First-principles data

compound	symmetry	system	theory	calculated VBM–CBM gap [eV]
SrB₂C₂	I4/mcm, No. 140	(100) facet, film thickness 10.8 Å	HSE06	1.80
AgAu₄Sn	C2/m, No. 12	-	PBEsol	0.00